Computed values

## Mg₃₀SnVO₃₂ in P4/mmm
hybrid DFT (HSE06) results
calculated band gap: 2.96 eV

## C₂₈H₁₈Br₄CoF₂N₂O₂ in C2
hybrid DFT (HSE06) results
calculated band gap: 2.98 eV

## Ca₃SiAs₄ in Pnma
DFT (r2SCAN) results
calculated band gap: 1.44 eV

## Rb₂NpRu₃O₁₂ in P2
hybrid DFT (HSE06) results
calculated band gap: 1.40 eV

## Ni₃Pt₂ in I4/mmm
hybrid DFT (HSE06) results
calculated band gap: 0.00 eV

## BaZn₂SbAs in P4/nmm
hybrid DFT (HSE06) results
calculated band gap: 0.00 eV

## ScMoO₄Cl in P4/nmm
hybrid DFT (HSE06) results
calculated band gap: 4.38 eV

## NaCd₂AlO₄ in I-42m
hybrid DFT (HSE06) results
calculated band gap: 2.79 eV

## Ba3Sn2MoO9 in C2/m
hybrid DFT (HSE06) results
calculated band gap: 1.72 eV

## NaMo₂O₂(PO₄)(P₂O₇) in P2₁/c
r²SCAN+U results
calculated band gap: 2.34 eV

## C₄H₆AuClN₂ in P-1
hybrid DFT (HSE06) results
calculated band gap: 4.42 eV

## CuFeAlO₄ in P2₁
hybrid DFT (HSE06) results
calculated band gap: 3.23 eV

## CrVSe4 in P2/m
r²SCAN+rVV10 results
calculated band gap: 0.00 eV

## Rb3TaTe2Se2 in Fmm2
hybrid DFT (HSE06) results
calculated band gap: 2.40 eV

## Tl4PbCdO8 in R3m
hybrid DFT (HSE06) results
calculated band gap: 0.25 eV

## W₃O₇F in Cmmm
hybrid DFT (HSE06) results
calculated band gap: 0.00 eV

## Ag₃AuIn in Pnma
DFT (r2SCAN) results
calculated band gap: 0.00 eV

## NiMn₂Cl₆ in C2/m
hybrid DFT (HSE06) results
calculated band gap: 3.74 eV

## MoRu6Al5 in Cmmm
DFT (r2SCAN) results
calculated band gap: 0.00 eV

## C₁₂H₁₄Br₂I₄N₂Pb in P2₁/c
hybrid DFT (HSE06) results
calculated band gap: 2.84 eV

## TiV2B6 in P6/mmm
DFT (r2SCAN) results
calculated band gap: 0.00 eV

## GeN2I2 in C2/m
hybrid DFT (HSE06) results
calculated band gap: 2.81 eV

## RbPtF6 in P-1
hybrid DFT (HSE06) results
calculated band gap: 1.54 eV

## RbScP₂S₆ in Fdd2
hybrid DFT (HSE06) results
calculated band gap: 3.66 eV